Q: What does r2SCAN+D3(BJ) give for a mercury-on-indium substitution (next to 3 As and 1 P) in As3Ga2In2P [R3m, #160] (1 in 8) (remark: doubtful: the moment doesn't fit the electron count, so bands are partly filled on this k-mesh)?
A: The net spin magnetisation per cell is 0.556 μB and the highest spin magnetic moment among all atomic sites is 0.067 μB.

Q: What does DFT-PBE give for NbW [Pm-3m]?
A: The mean atomic volume is 17 A^3/atom.

Q: What does DFT (LDA) give for the (11-20) facet of BiLi2NbO6 [R-3, #148] (7.7 Å film)?
A: The mean nearest-neighbour distance is 1.916 angstrom, the extent of the slab's atomic coordinates along the surface normal is 6.957 angstrom and the minimum interatomic distance is 1.766 angstrom.

Q: What does DFT (r2SCAN) give for a bismuth-on-silicon substitution (site 4 of 4) in IrSi4Ti3 [Pm, #6] (6.25% Bi)?
A: The unit cell dimension a is 4.969 angstrom, the b is 3.835 angstrom, the unit-cell parameter c is 6.276 angstrom, the average nearest-neighbor distance at the 9-coordinate dopant site is 2.898 angstrom and the ΔV_atom/V_atom is 4.051 %.